Task: estimate the HSE06 with spin-orbit coupling result for MoAsTe2 [P-3m1].
Answer: difference between the direct and fundamental band gaps (HSE06+SOC) 0.27 eV and spin–orbit lowering of the HSE06 gap Eg 0.06 eV

Task: estimate the DFT (r2SCAN) result for the (0001) face of SiAs3 [R-3m].
Answer: surface energy 0.03 J/m^2

Task: estimate the hybrid DFT (HSE06) result for Ga3Al5O12 [R3].
Answer: ΔHf -2.69 eV/atom

Q: What does hybrid DFT (HSE06) give for LiZr2Rh2CuSn2 [R3m]?
A: The computed band gap is 0.69 eV.

Q: What does DFT (r2SCAN) give for the (110) face of CaAgI3 [C2/c]?
A: The surface energy is 0.13 J/m^2.

Task: estimate the DFT (r2SCAN) result for CsRb3Ir4Ta4O24 [C2].
Answer: compression modulus 118 GPa

Q: What does hybrid DFT (HSE06) give for BeGaNS [R3m] (carriers: holes) (remark: or more)?
A: The mh* in the heaviest direction (HSE06) is 50 m_e.

Task: estimate the hybrid DFT (HSE06) result for MgAl2SiF12 [R-3].
Answer: computed band gap 9.31 eV

Q: What does DFT (r2SCAN) give for the (11-20) surface of ThNb3O6 [P6322]?
A: The work function is 3.37 eV.

Task: estimate the DFT (r2SCAN) result for MgZnO2 [P-6m2].
Answer: ΔHf -2.25 eV/atom

Q: What does hybrid DFT (HSE06) give for Mg2Mn(CN2)3 [C2/m]?
A: The computed min. direct gap is 4.28 eV.

Task: estimate the r2SCAN+rVV10 result for BaBi2O6 [P-31m].
Answer: density 6.96 g/cm³, signed distance to the hull of all other phases (positive above) 8 meV atom⁻¹ and cohesive energy Ec 4.23 eV/atom

Task: estimate the r2SCAN+U result for the (10-1) surface of NaCuO2 [C2/m].
Answer: valence band maximum below the vacuum level 5.87 eV

Q: What does Boltzmann equation in PET-MAD, on a structure that the potential relaxed and DFT didn't give for Cs2ZnSnTe4 [C2/c] (temperature: 300)?
A: The coherence fraction κC/κL at room temperature (MLIP, BTE) is 39.56 %, the four-phonon scattering fraction for heat-carrying phonons at room temperature (BTE, MLIP) is 14.2 %, the phonon MFP at 50% of cumulative κL at room temperature from the Boltzmann transport equation with an MLIP is 12.4 nm, the lattice contribution to the a-axis thermal conductivity at room temperature (MLFF + BTE) is 0.31 W/m·K, the lattice contribution to the thermal conductivity along b at room temperature (Boltzmann transport, ML interatomic potential) is 0.30 W/m·K and the κL,c(300 K) from MLIP + phonon BTE is 0.18 W/m·K.

Q: What does DFT (r2SCAN) give for ZnBeIn4S8 [F-43m]?
A: The density is 4.53 g/cm³, the signed distance to the hull of all other phases (positive above) is 52 meV atom⁻¹ and the cohesive energy Ec is 3.56 eV/atom.

Task: estimate the DFT-PBEsol result for HfZrOsPdSb2 [R3m].
Answer: atomic volume 20.8 Å³ per atom